First-principles data

PBEsol predicts that MoSiC2 in R3m has an elastic stiffness c13 of 122.0 GPa, an elastic stiffness c33 of 435.2 GPa, an elastic stiffness c44 of 73.57 GPa, a free-carrier plasma energy averaged over all directions of 3.129 eV, an unscreened plasma energy in the basal plane of 3.446 eV and a Drude plasma energy ħω_p along the c axis of 2.373 eV. PBEsol predicts that Co2Al3 in I4/mmm has an elastic stiffness c13 of 124.3 GPa, an elastic stiffness c33 of 207.7 GPa, an elastic stiffness c44 of 130.8 GPa, a maximum local spin moment of 0.563 μ_B, a Poisson's ratio (Hill) of 0.270 and a speed of sound (longitudinal, polycrystalline) of 7.131 km s⁻¹. PBEsol gives Mg2CdZn2O5 in R3m an elastic stiffness c13 of 87.47 GPa, an elastic stiffness c33 of 207.6 GPa, an elastic stiffness c44 of 29.10 GPa, a Poisson's ratio (Hill) of 0.368, a speed of sound (longitudinal, polycrystalline) of 5.898 km s⁻¹ and a S-wave velocity of the polycrystalline material of 2.694 km s⁻¹. PBEsol predicts that CsLi2P in R-3m has an elastic stiffness c13 of 0.39 GPa, an elastic stiffness c33 of 44.45 GPa, an elastic stiffness c44 of 4.97 GPa and a Poisson's ratio (Hill) of 0.231. LDA gives Rb2ZnCl4 in I4/mmm an elastic stiffness c13 of 20.55 GPa, an elastic stiffness c33 of 56.96 GPa, an elastic stiffness c44 of 5.84 GPa, a Poisson's ratio (Hill) of 0.335, a speed of sound (longitudinal, polycrystalline) of 3.576 km s⁻¹ and a S-wave velocity of the polycrystalline material of 1.781 km s⁻¹. PBEsol gives KPS2 in P-3m1 an elastic stiffness c13 of 28.41 GPa, an elastic stiffness c33 of 102.7 GPa, an elastic stiffness c44 of 29.85 GPa, a median ħω of optical transitions of 3.137 eV, a Poisson's ratio (Hill) of 0.236 and a speed of sound (longitudinal, polycrystalline) of 6.020 km s⁻¹. HSE06 predicts that CdTiBr6 in R-3 has an elastic stiffness c13 of 15.32 GPa, an elastic stiffness c33 of 49.78 GPa, an elastic stiffness c44 of 12.74 GPa, a Poisson's ratio (Hill) of 0.256, a speed of sound (longitudinal, polycrystalline) of 2.866 km s⁻¹ and a S-wave velocity of the polycrystalline material of 1.642 km s⁻¹. PBEsol gives RbCs2TeF in P4/mmm an elastic stiffness c13 of 10.59 GPa, an elastic stiffness c33 of 34.48 GPa, an elastic stiffness c44 of 10.96 GPa, a Poisson's ratio (Hill) of 0.259, a speed of sound (longitudinal, polycrystalline) of 2.719 km s⁻¹ and a S-wave velocity of the polycrystalline material of 1.551 km s⁻¹. r²SCAN predicts that Sr2BiI in R-3m has an elastic stiffness c13 of 13.77 GPa, an elastic stiffness c33 of 31.15 GPa, an elastic stiffness c44 of 13.42 GPa, a Poisson's ratio (Hill) of 0.249, a speed of sound (longitudinal, polycrystalline) of 2.816 km s⁻¹ and a S-wave velocity of the polycrystalline material of 1.628 km s⁻¹. PBEsol predicts that LiCuH in P4/mmm has an elastic stiffness c13 of 39.04 GPa, an elastic stiffness c33 of 75.93 GPa, an elastic stiffness c44 of 39.08 GPa, a free-carrier plasma energy averaged over all directions of 6.917 eV, an unscreened plasma energy in the basal plane of 7.367 eV and a Drude plasma energy ħω_p along the c axis of 5.917 eV. LDA gives Hg2Zn3S5 in R3m an elastic stiffness c13 of 54.20 GPa, an elastic stiffness c33 of 142.1 GPa, an elastic stiffness c44 of 22.58 GPa, a Poisson's ratio (Hill) of 0.348, a speed of sound (longitudinal, polycrystalline) of 4.263 km s⁻¹ and a S-wave velocity of the polycrystalline material of 2.058 km s⁻¹. PBEsol predicts that Mg2Zn5S7 in R3m has an elastic stiffness c13 of 44.22 GPa, an elastic stiffness c33 of 132.8 GPa, an elastic stiffness c44 of 20.83 GPa, a Poisson's ratio (Hill) of 0.331, a speed of sound (longitudinal, polycrystalline) of 5.519 km s⁻¹ and a S-wave velocity of the polycrystalline material of 2.774 km s⁻¹. PBEsol gives SrCr2C2 in I4/mmm an elastic stiffness c13 of 43.07 GPa, an elastic stiffness c33 of 167.3 GPa, an elastic stiffness c44 of 23.81 GPa, a maximum local spin moment of 0.282 μ_B, a Poisson's ratio (Hill) of 0.281 and a speed of sound (longitudinal, polycrystalline) of 5.465 km s⁻¹. r²SCAN predicts that TaW in P4/nmm has an elastic stiffness c13 of 182.3 GPa, an elastic stiffness c33 of 366.9 GPa, an elastic stiffness c44 of 94.72 GPa, a Poisson's ratio (Hill) of 0.328, a speed of sound (longitudinal, polycrystalline) of 4.640 km s⁻¹ and a S-wave velocity of the polycrystalline material of 2.349 km s⁻¹. r²SCAN predicts that La2O2Te in P-3m1 has an elastic stiffness c13 of 58.74 GPa, an elastic stiffness c33 of 161.1 GPa, an elastic stiffness c44 of 56.09 GPa, a Poisson's ratio (Hill) of 0.272, a speed of sound (longitudinal, polycrystalline) of 4.781 km s⁻¹ and a S-wave velocity of the polycrystalline material of 2.675 km s⁻¹. HISS gives InAl3N2P2 in P3m1 an elastic stiffness c13 of 73.07 GPa, an elastic stiffness c33 of 265.1 GPa, an elastic stiffness c44 of 53.48 GPa, a Poisson's ratio (Hill) of 0.288, a calculated Vickers hardness (empirical relation) of 9.321 GPa and a speed of sound (longitudinal, polycrystalline) of 7.536 km s⁻¹. PBEsol gives CaSc2TiO6 in R3 an elastic stiffness c13 of 101.6 GPa, an elastic stiffness c33 of 239.3 GPa, an elastic stiffness c44 of 69.40 GPa, a Poisson's ratio (Hill) of 0.311, a speed of sound (longitudinal, polycrystalline) of 8.250 km s⁻¹ and a S-wave velocity of the polycrystalline material of 4.325 km s⁻¹. PBEsol predicts that Sr4MgO5 in I4/mmm has an elastic stiffness c13 of 49.35 GPa, an elastic stiffness c33 of 179.3 GPa, an elastic stiffness c44 of 55.70 GPa, a Poisson's ratio (Hill) of 0.237, a speed of sound (longitudinal, polycrystalline) of 5.996 km s⁻¹ and a S-wave velocity of the polycrystalline material of 3.520 km s⁻¹. PBEsol predicts that RbScSe2 in P-3m1 has an elastic stiffness c13 of 21.90 GPa, an elastic stiffness c33 of 93.43 GPa, an elastic stiffness c44 of 22.98 GPa, a Poisson's ratio (Hill) of 0.256, a speed of sound (longitudinal, polycrystalline) of 4.129 km s⁻¹ and a S-wave velocity of the polycrystalline material of 2.366 km s⁻¹. PBEsol predicts that ZrAuIn2 in P4/mmm has an elastic stiffness c13 of 84.36 GPa, an elastic stiffness c33 of 165.8 GPa, an elastic stiffness c44 of 59.55 GPa, a Poisson's ratio (Hill) of 0.307, a speed of sound (longitudinal, polycrystalline) of 4.079 km s⁻¹ and a S-wave velocity of the polycrystalline material of 2.151 km s⁻¹. PBEsol predicts that Mg2Cd3HgSe6 in P3m1 has an elastic stiffness c13 of 35.12 GPa, an elastic stiffness c33 of 77.25 GPa, an elastic stiffness c44 of 12.95 GPa, a Poisson's ratio (Hill) of 0.364, a speed of sound (longitudinal, polycrystalline) of 3.628 km s⁻¹ and a S-wave velocity of the polycrystalline material of 1.677 km s⁻¹. PBEsol gives BaY2ZnSe5 in I4/mcm an elastic stiffness c13 of 38.38 GPa, an elastic stiffness c33 of 115.6 GPa, an elastic stiffness c44 of 26.37 GPa, a Poisson's ratio (Hill) of 0.295, a speed of sound (longitudinal, polycrystalline) of 4.095 km s⁻¹ and a S-wave velocity of the polycrystalline material of 2.209 km s⁻¹. PBEsol predicts that SnMo3Se8 in R-3 has an elastic stiffness c13 of 66.01 GPa, an elastic stiffness c33 of 180.4 GPa, an elastic stiffness c44 of 60.99 GPa, a maximum local spin moment of 0.650 μ_B, a Poisson's ratio (Hill) of 0.267 and a speed of sound (longitudinal, polycrystalline) of 4.882 km s⁻¹. rVV10 gives ScSnSbTe4 in R3m an elastic stiffness c13 of 24.84 GPa, an elastic stiffness c33 of 56.81 GPa, an elastic stiffness c44 of 25.43 GPa and a Poisson's ratio (Hill) of 0.261. PBEsol predicts that GaAl2BN4 in I-4 has an elastic stiffness c13 of 175.2 GPa, an elastic stiffness c33 of 336.5 GPa, an elastic stiffness c44 of 200.8 GPa, a Poisson's ratio (Hill) of 0.242, a calculated Vickers hardness (empirical relation) of 21.74 GPa and a speed of sound (longitudinal, polycrystalline) of 10.02 km s⁻¹. PBEsol gives Ga4PAs2Sb in I-4 an elastic stiffness c13 of 48.17 GPa, an elastic stiffness c33 of 106.2 GPa, an elastic stiffness c44 of 52.33 GPa, a Poisson's ratio (Hill) of 0.245, a calculated Vickers hardness (empirical relation) of 6.259 GPa and a speed of sound (longitudinal, polycrystalline) of 4.872 km s⁻¹. r²SCAN predicts that ZrAl2Ge in I4/mmm has an elastic stiffness c13 of 45.46 GPa, an elastic stiffness c33 of 206.8 GPa, an elastic stiffness c44 of 64.08 GPa, a Poisson's ratio (Hill) of 0.228, a speed of sound (longitudinal, polycrystalline) of 6.401 km s⁻¹ and a S-wave velocity of the polycrystalline material of 3.801 km s⁻¹. PBEsol gives LiCaBi in P63mc an elastic stiffness c13 of 18.01 GPa, an elastic stiffness c33 of 34.58 GPa, an elastic stiffness c44 of 6.08 GPa, a Poisson's ratio (Hill) of 0.330, a speed of sound (longitudinal, polycrystalline) of 2.947 km s⁻¹ and a S-wave velocity of the polycrystalline material of 1.484 km s⁻¹. HSE06 predicts that LaAgNiZn in R3m has an elastic stiffness c13 of 51.56 GPa, an elastic stiffness c33 of 97.45 GPa, an elastic stiffness c44 of 21.06 GPa, a Poisson's ratio (Hill) of 0.353, a speed of sound (longitudinal, polycrystalline) of 3.713 km s⁻¹ and a S-wave velocity of the polycrystalline material of 1.771 km s⁻¹. PBEsol predicts that Cs2CaMgBi2 in P-4m2 has an elastic stiffness c13 of 10.68 GPa, an elastic stiffness c33 of 25.18 GPa, an elastic stiffness c44 of 6.11 GPa, a Poisson's ratio (Hill) of 0.265, a speed of sound (longitudinal, polycrystalline) of 2.429 km s⁻¹ and a S-wave velocity of the polycrystalline material of 1.374 km s⁻¹. PBEsol predicts that Mg4CdTe5 in I-4m2 has an elastic stiffness c13 of 32.41 GPa, an elastic stiffness c33 of 46.03 GPa, an elastic stiffness c44 of 16.88 GPa, a Poisson's ratio (Hill) of 0.354, a speed of sound (longitudinal, polycrystalline) of 3.574 km s⁻¹ and a S-wave velocity of the polycrystalline material of 1.700 km s⁻¹. vdW-DF-C09 gives Mg2ZnCdSe4 in I-4 an elastic stiffness c13 of 43.35 GPa, an elastic stiffness c33 of 62.06 GPa, an elastic stiffness c44 of 21.91 GPa, a Poisson's ratio (Hill) of 0.359, a speed of sound (longitudinal, polycrystalline) of 4.034 km s⁻¹ and a S-wave velocity of the polycrystalline material of 1.892 km s⁻¹.